Relaxed structures from a DFT study of the gas-phase reaction Ru(chd)(CO)2 + Si(OH)2(OSiH3)2 → RuH(OSi(OH)(OSiH3)2)(chd)(CO)2; second reactant: a molecular model of a geminal silanol, surface modeled: silica, chd: 1,3-cyclohexadiene

They can include metastable forms and fragments. Learned potentials proposed many of the starting structures.

A free molecule (8 C, 16 H, 6 O, 1 Ru and 3 Si atoms, singlet), relaxed in ωB97X-D3(BJ):
34
pbc="F F F"
Ru 0.241 0.639 0.915
C -1.83 1.187 -1.559
H -1.444 1.613 -2.489
C -1.083 0.064 -0.946
H -0.279 -0.411 -1.512
C -1.611 -0.604 0.137
H -1.188 -1.575 0.402
C -3.002 -0.286 0.627
H -3.653 -1.016 0.11
H -3.1 -0.499 1.701
C -3.481 1.137 0.311
H -3.178 1.829 1.116
H -4.582 1.166 0.309
C -2.949 1.665 -0.998
H -3.48 2.5 -1.467
C -0.608 2.28 1.209
O -1.077 3.307 1.4
C 1.42 1.008 2.35
O 2.065 1.216 3.264
H -0.568 -0.019 2.095
O 1.115 -1.193 0.516
Si 2.686 -1.333 0.326
O 3.579 -1.444 1.696
H 3.434 -2.225 2.237
O 3.276 0.035 -0.401
Si 2.549 1.467 -0.571
H 1.006 1.358 -0.589
H 2.998 2.484 0.404
H 2.739 1.988 -1.946
O 3.006 -2.615 -0.641
Si 1.978 -3.275 -1.738
H 0.906 -4.059 -1.074
H 1.348 -2.217 -2.576
H 2.764 -4.175 -2.618
